DFT results

compound  system  theory  remark  result
adlayer of Cp on Si-terminated C54-TiSi2(111)  1.82 nm² cell  r2SCAN+rVV10//rev-vdW-DF2  not checked against measurements  ΔEf per adsorbate at 5.0 nm^-2 vs. CH4(g) and H2(g), mean 6.74 eV
layer of adsorbed N(CH3)2 on Si-terminated hexagonal MoSi2(10-11)  1.07 nm² cell  rev-vdW-DF2  not checked against measurements; the surface itself rearranges; at best metastable in rev-vdW-DF2; may be far too high, as forms that rebuild the surface were set aside  E_f/adsorbate (mean) at 7.5 per nm², gas references CH4, NH3 and H2 2.45 eV
NH2 overlayer on Ru(0001)  1.02 nm² cell  r2SCAN+rVV10//rev-vdW-DF2  the surface itself rearranges; at best metastable in rev-vdW-DF2; lies above a mixture of thinner and denser layers in rev-vdW-DF2  ΔEf per adsorbate at 14.7 nm^-2 vs. NH3(g) and H2(g), mean 0.14 eV
HCOO overlayer on Rh(211)  1.07 nm² cell  RPBE//rev-vdW-DF2  -  E_f/adsorbate (mean) at 7.5 per nm², gas references H2O, CH4 and H2 2.35 eV; E_f/adsorbate (mean) at 8.4 per nm², gas references H2O, CH4 and H2 2.53 eV; E_f/adsorbate (mean) at 9.4 per nm², gas references H2O, CH4 and H2 2.79 eV; E_f/adsorbate (mean) at 11.2 per nm², gas references H2O, CH4 and H2 3.21 eV
an adlayer of atomic Br on Mo(111)  1.2 nm² cell  optB88-vdW//rev-vdW-DF2  the surface itself rearranges; at best metastable in rev-vdW-DF2  average formation energy per adsorbate with respect to Br2 gas, 11.6 adsorbates/nm² -1.86 eV